| Formula | Symmetry | expt. | Theory | Remark | Result |
|---|---|---|---|---|---|
| Cs3Cr2Cl9 | P63/mmc | - | HSE | - | calculated direct band gap 4.09 eV |
| FFeMoO4 | #15 | - | HSE | - | calculated direct band gap 3.91 eV |
| CsNaAgBr3 | P21/m | - | HSE | - | calculated direct band gap 3.73 eV; calculated band gap including spin-orbit coupling 3.64 eV |
| C13H14N2O2S | P21 | - | HSE | - | calculated direct band gap 4.23 eV; calculated band gap including spin-orbit coupling 4.19 eV |
| BrCaGaO2 | #12 | - | HSE | - | calculated direct band gap 5.03 eV; calculated band gap including spin-orbit coupling 4.78 eV |
| Cs2Cu2SSe | #38 | - | HSE | - | calculated direct band gap 2.61 eV; calculated band gap including spin-orbit coupling 2.60 eV |
| BaHI2K | #129 | - | HSE | - | calculated direct band gap 4.08 eV; calculated band gap including spin-orbit coupling 3.96 eV; calculated minimum vertical band gap in the presence of SOC 3.96 eV |
| Ga2(HPO3)3·4H2O | P21 | - | r²SCAN | - | calculated direct band gap 6.25 eV |
| CaPbS4Sr2 | #10 | - | HSE | - | calculated direct band gap 3.25 eV; calculated band gap including spin-orbit coupling 2.81 eV; calculated minimum vertical band gap in the presence of SOC 2.89 eV |
| IMnO6Tl | #149 | - | HSE | - | calculated direct band gap 2.72 eV; calculated band gap including spin-orbit coupling 2.71 eV |
| SmTaO4 | P2/c | SmTaO4 (C2/c): optical gap 3.68 eV (diffuse reflectance) | GW (G0W0@r2SCAN) | 4f levels left out | calculated direct band gap 6.64 eV; VBM quasiparticle weight Z 0.77; Z(CBM) 0.82; calculated band gap including spin-orbit coupling 6.17 eV; calculated minimum vertical band gap in the presence of SOC 6.59 eV |
| alpha-Sm2S3 | Pnma | band gap 1.71 eV (orthorhombic) | HSE | 4f levels left out | calculated direct band gap 1.50 eV |
| LiMgPdSn-type CoRuSiV | - | - | HSE | - | calculated direct band gap 1.00 eV |
| C8H12Li2N2O13 | #11 | - | r2SCAN+rVV10 | - | calculated direct band gap 2.90 eV |
| AgLi2O7P2 | #15 | - | r²SCAN | - | calculated direct band gap 1.02 eV |
| Br6Ga2Sn | #146 | - | HSE | - | calculated direct band gap 3.18 eV; calculated band gap including spin-orbit coupling 3.11 eV; calculated minimum vertical band gap in the presence of SOC 3.11 eV |